Computed values

Q: What does r²SCAN give for an unsupported 1.13-nm-thick nanosheet with (112) faces, made of NbAs (space group I4_1md) (non-symmetric slab, 10 layers of atoms, niobium-terminated upper face decorated with ordered hydrogen adatoms at an areal density of 3.2 nm⁻²) (remark: magnetic here, unlike the bulk, perhaps spuriously; functionals differ widely on its moments)?
A: The DOS at E_F per conductor atom is 0.184 states/(eV atom).

Task: estimate the GGA-PBEsol result for the band of the Al-F stretch of F bonded to two Al (mixed with the symmetric Al-F stretch of F bonded to two Al; motion of the slab's own bonds; 20 modes per cell) on fluorinated α-Al2O3(0001), with 15.3 bridging F per nm² (1.4 nm² surface cell).
Answer: mean bond length ⟨r⟩ of the stretching bonds 1.766 Å